r2SCAN+rVV10 gives a Cl atom (in Cl4W; bonded to W, and to Cu of the surface; one of 3 alike) of the adsorbed product of the step WCl5 → WCl4* + Cl* on clean Cu(111) surface (at a coverage of 1.14/nm²) (remark: may be in another magnetic state; the product may have lower forms) a bond distance R(Cl–W) of 2.38 Å, a r(Cl_ads–Cu_surf) of 2.40 Å and a height above the topmost non-hydrogen atom of the adsorbate-free surface of 2.5 Å.
HSE06 ΔSCF on r2SCAN+rVV10 geometries predicts that a C atom (bonded to 3 H and C) of intact adsorbed acetic acid on OH-terminated m-HfO₂(001) (7.6 bridging OH nm⁻²) (at a coverage of 0.95/nm²) (remark: its lab check passed, but had no case like this; at best metastable, as a reacted form is lower) has a BE(C 1s) relative to E_vac of the surface prior to adsorption (single-line experimental calibration) of 291.25 eV.
rev-vdW-DF2 predicts that the reaction CH3OH* → CH3O* + H* on Mo(321) precovered with 1.2 PhEt per nm² (1.67 nm² cell, PhEt: ethylbenzene) has a d_TS(O-H), breaking bond of 1.28 Å, a rigid-slab imaginary frequency at the first-order saddle point, given as a positive number of 1403 1/cm, a net atomic Bader charges summed over the adsorbate in the transition state of -0.41 e and a ZPE correction to E_a,fwd of -0.20 eV.
RPBE on rescaled r2SCAN geometries gives one additional Cl atom incorporated in an amorphous Ta₄N matrix (single amorphous cell, rate-limiting saddle of the minimum-barrier percolation path, nearby Ta at 2.26, 2.26, 2.40 and 2.44 Å, without ZPE correction) (remark: not checked against measurements; for H in metallic glasses such barriers are mostly above the measured ones; a learned potential made the glass) an overall activation barrier per atom for permeation from Cl₂ in the gas phase of 2.47 eV.
HSE06 ΔSCF on r2SCAN geometries predicts that La_Zr-Cl_O in baddeleyite (ZrO₂) (charge 0, on the O site with 3 Zr at 2.05 to 2.16 Å, atom: O with 2 Zr at 1.98 to 2.14 Å and 1 La at 2.25 Å, 2.2 Å from the defect) (remark: such values missed their lab check) has an O 1s core-level shift relative to the same site in the perfect crystal of -0.29 eV and an O 1s core-level binding energy shift relative to the average over O sites in the perfect crystal of -0.54 eV.
DFT (r2SCAN) predicts that Cᵢ-Ge_C in cubic C (space group No. 227) (charge -1, Cs symmetry, further mode above the host's phonon bands: the only one calculated, largest on a C with 4 C as neighbours) (remark: the defect has a further local mode, which wasn't calculated) has a ν_harm of 3013 1/cm.
DD-RSH-CAM predicts that a Sr_Zr center in ordered Hf₀.₅Zr₀.₅O₂ (space group No. 4) (alloy with an ordered atomic arrangement) has a (0/-2) defect level above the top of the valence band of 1.83 eV and a (0/-2) defect level below the bottom of the conduction band of 4.89 eV.
rev-vdW-DF2 predicts that the band of the Al-F stretch of F bonded to Al and Mo (the lower in wavenumber of 2 such; 3 modes per cell) at the reacting site after the step MoF6 → MoF5* + F* on clean Al(111) surface (cell area 1.1 nm²) (remark: such values missed their lab check in r2SCAN+rVV10; the product may have lower forms) has an intensity-weighted mean harmonic frequency of 503 1/cm.
HISS gives an interfacial In dangling bond backed by two As and one O, with Cl added, in Al₂O₃ on In-terminated InAs(001) (bottom cation-terminated (001) InAs/Al₂O₃ interface #2, site 0.5 Å into InAs) (remark: one site in one model; a nearby site is lower; a lower state of another sort isn't counted; the site was built around H, so may be tight; a lower structure may be missing; includes a wider rearrangement of the stack; not checked against measurements) a binding energy relative to an isolated Cl atom (positive if bound) with the Fermi level at the valence band maximum of InAs of 1.67 eV, a BE w.r.t. free Cl atom (positive = bound, midgap E_F in InAs) of 1.94 eV and a Cl binding energy relative to the gas-phase atom (positive when bound, electron chemical potential at the InAs CBM) of 2.22 eV.
HSE06 band edges on the r2SCAN+rVV10 line-up gives a ferroelectric o-phase (Pca21) Hf₀.₅Zr₀.₅O₂ (001) layer between two grounded O-terminated RuO₂ (100) contacts (8 cation planes thick, ordered alloy, rutile RuO2 strained to fit the film, abrupt single-domain model, polarization counted from cubic fluorite, with 1/2 N added for each outermost cation at its top interface, polarized toward the top interface) (remark: this method missed its lab check; sensitive to spin) a conduction-band offset from the electrode Fermi level (P away from the interface) of 4.13 eV, an electron barrier height for polarization directed toward the interface of 3.78 eV, a depth of the valence-band maximum below the electrode Fermi level (P away from the interface) of 1.69 eV and a hole barrier height for polarization directed toward the interface of 2.05 eV.
r2SCAN+rVV10 gives the band of the O-H stretch of weakly hydrogen-bonded OH bonded to Si (one mode per cell) at the reacting site before the step O-Ru(C5H5)* + H2O → O-Ru(OH)* + CpH (earlier: RuCp2 binds at O-H and loses Cp as CpH) on OH-terminated α-cristobalite SiO₂(101) with 4.9 single Si-OH groups per nm² (cell area 1.6 nm²) (remark: not checked against measurements) an infrared intensity per cell for polarization perpendicular to the surface of 5.4 km/mol.
r2SCAN+rVV10 predicts that an O vacancy near the interface of GeO2 on Ge(001) (5.1 Å into the amorphous GeO2 from interface 2, total charge 0, reaction: Ge-Ge + a free H atom → Ge• + H-Ge, or a bridge of H) (remark: one path at one site in one model; the start was held apart, and is no minimum; may include a change elsewhere in the stack; not checked against measurements) has a ΔE_IS vs. the neutral site and an isolated H atom of -0.20 eV.
one-shot HSE06 on r2SCAN+rVV10 orbitals and geometries gives a free-standing (101) film of 6 cation layers cut from anatase (I41/amd) TiO2 (2×1 cell, bare, doped with 1 Ge for Ti per 39 Å² cell, dopants in the second cation layer) (remark: not checked against measurements; the k-mesh can miss a band edge) an ionization energy of the surface near the dopants of 8.36 eV and an IP (far surface) of 8.40 eV.
rev-vdW-DF2 gives NH₃* → NH₂* + H* on Ru(0001) already carrying 6.9 × 10¹⁴ CH₃/cm² (surface cell area 1.02 nm²) a d_TS(N-H), breaking bond of 1.56 Å, a rigid-slab imaginary frequency at the first-order saddle point, given as a positive number of 1134 1/cm, a net atomic Bader charges summed over the adsorbate in the transition state of -0.31 e and a ZPE correction to E_a,fwd of -0.27 eV.
RPBE gives Cl substituting for Co at the Σ3 (112)[1-10] symmetric tilt grain boundary in fluorite CoSi2 (one solute atom per 1.04 nm²) (remark: not checked against measurements) an impurity segregation energy at the most favourable site with respect to a substitutional lattice site in bulk CoSi₂ (negative = exothermic) of -0.41 eV.
RPBE gives the zirconium adatom on the silicon-terminated (130) face of C49-phase ZrSi₂ (bulk-truncated surface, most stable termination) (remark: the same calculation in r2SCAN missed its lab check on pure metals' adatoms; its lowest form is Si vacancy plus Si adatom plus Zr adatom; a lower path may exist; may depend on the cell's size; uses lower magnetic states in which it wasn't relaxed; this ideal face wouldn't be stable in equilibrium) a migration barrier parallel to [001] of 0.98 eV, a sum of formation and migration energies for diffusion along [001], stoichiometric composition at 300 °C of 2.56 eV, an energy of the saddle point for diffusion in the [001] direction with respect to the unreconstructed defect of 0.76 eV, an energy barrier to migration at right angles to [001] of 2.47 eV, an activation energy Q for diffusion transverse to [001], formation plus migration, at exact stoichiometry and 300 °C of 4.04 eV and a migration barrier across [001] relative to the lowest metastable state on the path of 2.02 eV.
r2SCAN+rVV10 predicts that the reaction La(CH3COO)* + Cl* + CH3COOH(g) → La(CH3COO)2* + HCl(g) at a top La atom (originally bonded to 8 Cl) on LaCl₃(101̄0) facet (1.96 nm² surface cell) (remark: not checked against measurements) has a ΔE_rxn for the ligand-uptake step of -0.17 eV.
ωB97M-V/SMD//B3LYP-D4 predicts that the second transition state in the aqueous oxidation of the Si-Si bond of Si(OH)-Si at a corner of a ten-atom cage cut from silicon and capped with H, as on a (111) face (a cluster model of silicon) by peracetic acid with HF (3 further explicit waters, etchant at 1 mol/L, its parts already together, multistep oxidation; at this point: Si-O forms, Si-Si breaks and O-O breaks) has a bond order (Wiberg) of the Si–Si linkage to the departing fragment of 0.77, a q_IAO(central Si) of 0.80 e and an IAO charge on the leaving Si of 0.18 e.
DFT (r2SCAN) gives interstitial H near the a-La₂O₃/a-SiO₂ interface (charge-dependent bonding (+1: 1 La + 1 O, -1: 3 La), 1.6 Å within a-La₂O₃ from interface 2) (remark: one site in one model; the same calculation in HSE06 missed its lab check) an E_t − E_v (+1/-1), a-La₂O₃ of 2.46 eV.
TASK on r2SCAN geometries gives CdTe (space group F-43m) doped with 9.0×10²⁰ cm⁻³ N occupying 6.25% of the Te sublattice (periodic dopant array, charge state q = 0, cell fixed to the undoped r2SCAN+rVV10 lattice, no SOC) (remark: not checked against measurements) a dopant scattering strength for holes 0.19 eV from the band edge at scattering vector 0.68 Å⁻¹, as rms matrix element times cell volume of 25 eV Å³.
r2SCAN+rVV10 with HSE06 band edges predicts that an Alᵢ center in paraguanajuatite (Bi₂Se₃) (at the chemical-potential limit giving the lowest formation energy, Δμ(Al) = -1.53 eV (elemental reference)) (remark: a lower state may be missing; not checked against measurements) has a formation energy (charge +3, Fermi level at VBM) of -1.05 eV and an E_form (E_F at midgap) of 0.16 eV.
DFT (r2SCAN) gives Sc solute in cubic Rh (space group No. 225) (remark: this method missed its lab check on differences between solutes) an equilibrium vacancy-mechanism diffusion activation energy Q, measured from its lowest-energy site of 3.52 eV.
r2SCAN ΔSCF on r2SCAN+rVV10 geometries gives a surface Si atom (bonded to Si and 4 Ti, and to Ti of the adsorbate; 0.1 Å below the adsorbate-free surface's top heavy atom; one of 2 alike) beside intact adsorbed TiBr4 on clean (001) face of TiSi₂ in the C54 structure (at a coverage of 0.64/nm²) (remark: its lab check passed, but had no case like this; the thin slab distorts; the surface is metastable, as it has a lower form; partly dissociated, with a bond stretched by over 18%) a binding energy of the Si 2p3/2 photoemission line (zero at the Fermi level, calibrated using one measured line) of 98.97 eV, a Si 2p3/2 relative binding energy (substrate line set to zero) of -0.01 eV, an initial-state component of the Si 2p3/2 binding energy shift with respect to the substrate line of 0.00 eV and a screening component of the substrate-referenced silicon 2p3/2 binding-energy shift of -0.01 eV.
r2SCAN ΔSCF on r2SCAN+rVV10 geometries predicts that an O atom (in C5H7NiO2; bonded to C and Ni; one of 2 alike) of the adsorbed product of the step Si-H* + Ni(acac)2 → Si-Ni(acac)* + Hacac on H–Si(100)(2×1) with one Si–H bond per dimer atom (at a coverage of 0.85/nm²) (remark: not checked against measurements; the product may have lower forms) has a core-level O 1s binding-energy shift (relative to O bonded to C and Ni in gaseous Ni(acac)2) of -1.28 eV, an initial-state part of the O 1s shift (relative to O bonded to C and Ni in gaseous Ni(acac)2) of 0.22 eV and a final-state (screening) part of the O 1s shift (relative to O bonded to C and Ni in gaseous Ni(acac)2) of -1.50 eV.
hybrid DFT (HSE06) predicts that Hᵢ-Li_Ga in wurtzite GaN (charge 0, spin 1/2, about Cs symmetry, nucleus: H with 1 N at 1.01 Å and 1 Li at 1.90 Å, part of the defect, 2.82 Å from the atom with the most spin) has a ¹H Fermi contact coupling of 0.47 MHz, an axial component b of the ¹H hyperfine tensor (with A∥ = a + 2b) of 3.28 MHz and a N↑ − N↓ in the atom's Voronoi cell of 0.003 electrons.
HSE06 on r2SCAN geometries predicts that a Ga atom (bonded to 4 O; 3.17 Å from the defect) at interstitial H (charge +1; as a hydroxyl; nearest metals Ga at 2.4 Å, Zn at 2.6 Å, Zn at 2.9 Å, Ga at 3.2 Å and Zn at 3.2 Å) in amorphous Ga-Zn oxide (Ga:Zn = 1:1) (remark: such values missed their lab check; a learned potential made the glass; includes a lasting rearrangement of the glass) has a NQCC C_Q for Ga-71 of -15.2 MHz.
DFT-LDA predicts that polar orthorhombic (Pca21) Hf₀.₅Zr₀.₅O₂ with Sc on 9.38% of the cation sites and V on 9.38% of the cation sites (σ = 0, Hf₁₃Zr₁₃Sc₃V₃O₆₄ SQS (one configuration), homogeneous P reversal through Pbcm, O anions traversing the metal planes) (remark: the same calculation in r2SCAN+rVV10 missed its lab check; real films switch at far lower fields) has an intrinsic coercive field from the maximum slope of the switching path, forward of 13.9 MV/cm and an E_c,int from the path's maximum slope, backward direction of 11.6 MV/cm.
ωB97M-V//ωB97X-D3(BJ) gives the vapor-phase ligand metathesis of IrCl₃ with AlH(CH₃)₂ giving IrHCl₂ and Al(CH₃)₂Cl (remark: not checked against measurements; strong spin-orbit coupling is left out) a 298 K reaction enthalpy of -202.2 kJ mol⁻¹, a ΔG_rxn (100 °C, 1 bar) of -201.9 kJ mol⁻¹, a ΔG_rxn (200 °C, 1 bar) of -202.0 kJ mol⁻¹, a ΔG_rxn (300 °C, 1 bar) of -202.1 kJ mol⁻¹ and a ΔG_rxn (400 °C, 1 bar) of -202.2 kJ mol⁻¹.
DFT (r2SCAN) predicts that an In atom (with a share of the trapped electrons; neighbours O at 2.14, 2.18, 2.26 and 2.28 Å; nearest metal In at 2.90 Å; 1.95 Å from the defect) at an O vacancy (charge 0; the missing O was bonded to 4 In; nearest metals In at 1.9 Å, In at 1.9 Å, In at 2.3 Å, In at 2.4 Å and In at 3.8 Å) in amorphous oxide of In and Zn in the atomic ratio 5:1 (remark: not checked against measurements; a learned potential made the glass; it may ionize in a larger cell; with the core hole its sign may differ) has an initial-state In 1s binding energy relative to the average for indium in the defect-free film of 0.66 eV and an initial-state chemical shift of the In 1s XPS binding energy from the same atom's defect-free value of 0.14 eV.
DFT (PBEsol) gives manganese cluster (n = 2) on a bare WC(0001) substrate with an tungsten-terminated surface (lowest-energy isomer identified, without surface reaction) (remark: the same calculation in r2SCAN+rVV10 missed its lab check) an energy gain per atom on clustering of isolated adatoms (positive if clustering is favourable) of 0.11 eV, an energy required to detach a single atom from the cluster onto the bare surface as an isolated adatom of 0.21 eV and a per-atom atomization energy of the supported cluster, to free atoms and the bare surface of 3.60 eV.
r2SCAN+rVV10 predicts that BH3 adsorbed on bare cubic TaN(100), distorted (coverage 0.65 per nm², intact) (remark: the thin slab distorts; the surface is metastable, as it has a lower form) has an E_def,surf of 0.30 eV, an adsorbate deformation energy of 1.60 eV, a ΔE_int of the deformed adsorbate and slab of -4.72 eV, a change in nonlocal dispersion energy on adsorption of -0.16 eV, a ΔZPE_ads of 0.14 eV and a highest normal-mode wavenumber of the adsorbate in the harmonic approximation of 2536 1/cm.
rev-vdW-DF2 on r2SCAN+rVV10 geometries gives one Ne atom in amorphous-phase ZrSiO₄ (at one cell's bottleneck, in a ring of 2 Zr, 3 Si and 5 O atoms, centred 1.86 Å from the nearest atom of the undisturbed glass, closest contact Ne to O 2.29 Å) (remark: not checked against measurements; a learned potential made the glass) a gas permeation barrier, taken as the maximum insertion energy along the easiest path through the glass with respect to the free gas of 1.40 eV and a migration energy E_m (deepest site to the peak of the lowest-barrier path across the glass) of 1.35 eV.